First-principles data

[DFT-r2SCAN] Ba2CuAu6Ga (space group R-3m): interband part of Im ε(ω) at a photon energy of 3 eV = 7.7, interband part of Im ε(ω) at a photon energy of 5 eV = 5.0
[DFT-r2SCAN] SnNb2Ta (space group P4/mmm): interband part of Im ε(ω) at a photon energy of 0.5 eV = 44, interband part of Im ε(ω) at a photon energy of 0.75 eV = 40, interband part of Im ε(ω) at a photon energy of 1 eV = 41, interband part of Im ε(ω) at a photon energy of 1.25 eV = 42, interband part of Im ε(ω) at a photon energy of 1.5 eV = 33, interband part of Im ε(ω) at a photon energy of 2 eV = 25
[DFT-r2SCAN] AuP2 (space group Cmmm): interband part of Im ε(ω) at a photon energy of 0.5 eV = 5.6, interband part of Im ε(ω) at a photon energy of 0.75 eV = 7.7, interband part of Im ε(ω) at a photon energy of 1 eV = 10, interband part of Im ε(ω) at a photon energy of 1.25 eV = 11, interband part of Im ε(ω) at a photon energy of 1.5 eV = 12, interband part of Im ε(ω) at a photon energy of 2 eV = 9.6
[r2SCAN+rVV10] Ag3Pd3Te8 (space group R-3m): interband part of Im ε(ω) at a photon energy of 0.5 eV = 70, interband part of Im ε(ω) at a photon energy of 0.75 eV = 38, interband part of Im ε(ω) at a photon energy of 1 eV = 30, interband part of Im ε(ω) at a photon energy of 1.25 eV = 23, interband part of Im ε(ω) at a photon energy of 1.5 eV = 19, interband part of Im ε(ω) at a photon energy of 2 eV = 13
[r2SCAN+rVV10] Sb3As2 (space group R-3m): interband part of Im ε(ω) at a photon energy of 0.5 eV = 119, interband part of Im ε(ω) at a photon energy of 0.75 eV = 61, interband part of Im ε(ω) at a photon energy of 1 eV = 55, interband part of Im ε(ω) at a photon energy of 1.25 eV = 57, interband part of Im ε(ω) at a photon energy of 1.5 eV = 25, interband part of Im ε(ω) at a photon energy of 2 eV = 9.4
[DFT-r2SCAN] W5RuPt4 (space group P4/mmm): interband part of Im ε(ω) at a photon energy of 3 eV = 22, interband part of Im ε(ω) at a photon energy of 5 eV = 14
[DFT-r2SCAN] InNi2Sc4Si4 (space group C2/m): interband part of Im ε(ω) at a photon energy of 3 eV = 14, interband part of Im ε(ω) at a photon energy of 5 eV = 9.6
[DFT-r2SCAN] In2AgSr (space group R-3m): interband part of Im ε(ω) at a photon energy of 0.5 eV = 22, interband part of Im ε(ω) at a photon energy of 0.75 eV = 48, interband part of Im ε(ω) at a photon energy of 1 eV = 28, interband part of Im ε(ω) at a photon energy of 1.25 eV = 20, interband part of Im ε(ω) at a photon energy of 1.5 eV = 13, interband part of Im ε(ω) at a photon energy of 2 eV = 8.2
[DFT-r2SCAN] Ti8Ge2C3N3 (space group P-3m1): interband part of Im ε(ω) at a photon energy of 0.5 eV = 76, interband part of Im ε(ω) at a photon energy of 0.75 eV = 52, interband part of Im ε(ω) at a photon energy of 1 eV = 40, interband part of Im ε(ω) at a photon energy of 1.25 eV = 32, interband part of Im ε(ω) at a photon energy of 1.5 eV = 29, interband part of Im ε(ω) at a photon energy of 2 eV = 24
[r2SCAN+rVV10] BiY6Sb2Se3 (space group C2/m): interband part of Im ε(ω) at a photon energy of 0.5 eV = 21, interband part of Im ε(ω) at a photon energy of 0.75 eV = 7.2, interband part of Im ε(ω) at a photon energy of 1 eV = 3.6, interband part of Im ε(ω) at a photon energy of 1.25 eV = 4.0, interband part of Im ε(ω) at a photon energy of 1.5 eV = 4.3, interband part of Im ε(ω) at a photon energy of 2 eV = 5.8
[DFT-r2SCAN] Ni16Ta6Ge7 (space group Fm-3m): interband part of Im ε(ω) at a photon energy of 3 eV = 14, interband part of Im ε(ω) at a photon energy of 5 eV = 9.0
[DFT-r2SCAN] mercury (space group R-3m): interband part of Im ε(ω) at a photon energy of 0.5 eV = 0.00, interband part of Im ε(ω) at a photon energy of 0.75 eV = 0.21, interband part of Im ε(ω) at a photon energy of 1 eV = 2.0, interband part of Im ε(ω) at a photon energy of 1.25 eV = 3.6, interband part of Im ε(ω) at a photon energy of 1.5 eV = 4.5, interband part of Im ε(ω) at a photon energy of 2 eV = 6.9
[DFT-r2SCAN] ZnCuNi (space group Imm2): interband part of Im ε(ω) at a photon energy of 3 eV = 9.8, interband part of Im ε(ω) at a photon energy of 5 eV = 7.5
[DFT-r2SCAN] Sc5YP6 (space group C2/m): interband part of Im ε(ω) at a photon energy of 0.5 eV = 2.0, interband part of Im ε(ω) at a photon energy of 0.75 eV = 0.38, interband part of Im ε(ω) at a photon energy of 1 eV = 4.4, interband part of Im ε(ω) at a photon energy of 1.25 eV = 16, interband part of Im ε(ω) at a photon energy of 1.5 eV = 15, interband part of Im ε(ω) at a photon energy of 2 eV = 13
[DFT-r2SCAN] Al12Ni6Ca (space group R-3m): interband part of Im ε(ω) at a photon energy of 0.5 eV = 64, interband part of Im ε(ω) at a photon energy of 0.75 eV = 54, interband part of Im ε(ω) at a photon energy of 1 eV = 41, interband part of Im ε(ω) at a photon energy of 1.25 eV = 36, interband part of Im ε(ω) at a photon energy of 1.5 eV = 40, interband part of Im ε(ω) at a photon energy of 2 eV = 32
[DFT-r2SCAN] Pt4ZrMg3 (space group Pmma): interband part of Im ε(ω) at a photon energy of 0.5 eV = 46, interband part of Im ε(ω) at a photon energy of 0.75 eV = 56, interband part of Im ε(ω) at a photon energy of 1 eV = 54, interband part of Im ε(ω) at a photon energy of 1.25 eV = 37, interband part of Im ε(ω) at a photon energy of 1.5 eV = 27, interband part of Im ε(ω) at a photon energy of 2 eV = 20
[DFT-r2SCAN] Hf4CNS2 (space group P-3m1): interband part of Im ε(ω) at a photon energy of 0.5 eV = 37, interband part of Im ε(ω) at a photon energy of 0.75 eV = 23, interband part of Im ε(ω) at a photon energy of 1 eV = 20, interband part of Im ε(ω) at a photon energy of 1.25 eV = 26, interband part of Im ε(ω) at a photon energy of 1.5 eV = 23, interband part of Im ε(ω) at a photon energy of 2 eV = 16
[DFT-r2SCAN] Mg3Ca2Sr2 (space group Cmmm): interband part of Im ε(ω) at a photon energy of 3 eV = 4.8, interband part of Im ε(ω) at a photon energy of 5 eV = 1.9
[r2SCAN+rVV10] Bi2SnIn6 (space group C2/m): interband part of Im ε(ω) at a photon energy of 3 eV = 10, interband part of Im ε(ω) at a photon energy of 5 eV = 2.5
[DFT-r2SCAN] Ba2PdZn4Ge3 (space group P-4m2): interband part of Im ε(ω) at a photon energy of 0.5 eV = 35, interband part of Im ε(ω) at a photon energy of 0.75 eV = 20, interband part of Im ε(ω) at a photon energy of 1 eV = 20, interband part of Im ε(ω) at a photon energy of 1.25 eV = 23, interband part of Im ε(ω) at a photon energy of 1.5 eV = 16, interband part of Im ε(ω) at a photon energy of 2 eV = 21
[DFT-r2SCAN] InPd6Ca (space group P-6m2): interband part of Im ε(ω) at a photon energy of 3 eV = 8.6, interband part of Im ε(ω) at a photon energy of 5 eV = 5.2
[r2SCAN+rVV10] Al2LaBa2As4 (space group C2/m): interband part of Im ε(ω) at a photon energy of 3 eV = 9.2, interband part of Im ε(ω) at a photon energy of 5 eV = 11
[DFT-r2SCAN] Th7Os3 (space group P63mc): interband part of Im ε(ω) at a photon energy of 0.5 eV = 145, interband part of Im ε(ω) at a photon energy of 0.75 eV = 91, interband part of Im ε(ω) at a photon energy of 1 eV = 71, interband part of Im ε(ω) at a photon energy of 1.25 eV = 52, interband part of Im ε(ω) at a photon energy of 1.5 eV = 40, interband part of Im ε(ω) at a photon energy of 2 eV = 26
[DFT-r2SCAN] Pd3SrGe (space group Imma): interband part of Im ε(ω) at a photon energy of 3 eV = 12, interband part of Im ε(ω) at a photon energy of 5 eV = 4.4
[DFT-r2SCAN] NiFeMn2 (space group P4mm): interband part of Im ε(ω) at a photon energy of 0.5 eV = 98, interband part of Im ε(ω) at a photon energy of 0.75 eV = 71, interband part of Im ε(ω) at a photon energy of 1 eV = 51, interband part of Im ε(ω) at a photon energy of 1.25 eV = 42, interband part of Im ε(ω) at a photon energy of 1.5 eV = 32, interband part of Im ε(ω) at a photon energy of 2 eV = 24
[DFT-r2SCAN] PtRuZrMg (space group F-43m): interband part of Im ε(ω) at a photon energy of 3 eV = 16, interband part of Im ε(ω) at a photon energy of 5 eV = 11
[DFT-r2SCAN] SnAgMg14 (space group P4/mmm): interband part of Im ε(ω) at a photon energy of 3 eV = 3.8, interband part of Im ε(ω) at a photon energy of 5 eV = 0.92
[DFT-r2SCAN] MnMoGe (space group I4/mmm): interband part of Im ε(ω) at a photon energy of 3 eV = 15, interband part of Im ε(ω) at a photon energy of 5 eV = 13
[DFT-r2SCAN] IrMo4Nb5 (space group P4/mmm): interband part of Im ε(ω) at a photon energy of 0.5 eV = 154, interband part of Im ε(ω) at a photon energy of 0.75 eV = 77, interband part of Im ε(ω) at a photon energy of 1 eV = 60, interband part of Im ε(ω) at a photon energy of 1.25 eV = 48, interband part of Im ε(ω) at a photon energy of 1.5 eV = 41, interband part of Im ε(ω) at a photon energy of 2 eV = 26
[DFT-r2SCAN] Ga3Ir2Sc2 (space group C2/m): interband part of Im ε(ω) at a photon energy of 0.5 eV = 46, interband part of Im ε(ω) at a photon energy of 0.75 eV = 34, interband part of Im ε(ω) at a photon energy of 1 eV = 34, interband part of Im ε(ω) at a photon energy of 1.25 eV = 25, interband part of Im ε(ω) at a photon energy of 1.5 eV = 18, interband part of Im ε(ω) at a photon energy of 2 eV = 15
[DFT-r2SCAN] Al2GaSc (space group P4/mmm): interband part of Im ε(ω) at a photon energy of 3 eV = 18, interband part of Im ε(ω) at a photon energy of 5 eV = 13
[DFT-r2SCAN] TaMoMn4 (space group F-43m): interband part of Im ε(ω) at a photon energy of 0.5 eV = 72, interband part of Im ε(ω) at a photon energy of 0.75 eV = 51, interband part of Im ε(ω) at a photon energy of 1 eV = 41, interband part of Im ε(ω) at a photon energy of 1.25 eV = 39, interband part of Im ε(ω) at a photon energy of 1.5 eV = 38, interband part of Im ε(ω) at a photon energy of 2 eV = 29